| formula | case | theory | remark | result |
|---|---|---|---|---|
| reaction Ru(EtCp)* + O* → Ru(cyclo[C(CH2CH2)CHCHCHCH])* + OH* on Ru(10-11) | - | harmonic transition-state theory on RPBE//rev-vdW-DF2 | - | log10 of the forward rate coefficient in s⁻¹ per surface site at 200 °C, for unit coverages of the reactants -5.6; log10 of the forward rate coefficient in s⁻¹ per surface site at 300 °C, for unit coverages of the reactants -2.5; log10 of the forward rate coefficient in s⁻¹ per surface site at 400 °C, for unit coverages of the reactants -0.3; log10 of the site-normalized backward rate constant in s⁻¹ at unit coverages, 300 °C 4.1 |
| dissociation of adsorbed NH3 into adsorbed NH2 and H on NH-precovered Mo(110) (7.1 NH per nm²) | in-plane cell area 1.12 nm² | harmonic transition-state theory on r²SCAN+rVV10//rev-vdW-DF2 | the same calculation in rev-vdW-DF2 missed its lab check on clean surfaces' barriers; the layer rearranges into a lower form than its reference; the layer has a lower arrangement that the search missed; counts from the reactant's rearranged layer; the search may have missed a lower arrangement of the layer | log₁₀ of the forward rate constant kf (s⁻¹) at 200 °C 7.4; log₁₀ of the forward rate constant kf (s⁻¹) at 300 °C 8.3; log₁₀ of the forward rate constant kf (s⁻¹) at 400 °C 8.9 |
| dissociation of adsorbed CH3CHCH2 into adsorbed CH2CHCH2 and H on CH3C-precovered Rh(111) (4.0 CH3C per nm²) | in-plane cell area 1.01 nm² | harmonic transition-state theory on r²SCAN+rVV10//rev-vdW-DF2 | the same calculation in rev-vdW-DF2 missed its lab check on clean surfaces' barriers; the slab's lower magnetic state isn't used | log₁₀ of the forward rate constant kf (s⁻¹) at 200 °C 9.9; log₁₀ of the forward rate constant kf (s⁻¹) at 300 °C 10.4; log₁₀ of the forward rate constant kf (s⁻¹) at 400 °C 10.7; log10 of the site-normalized backward rate constant in s⁻¹ at unit coverages, 300 °C 4.6 |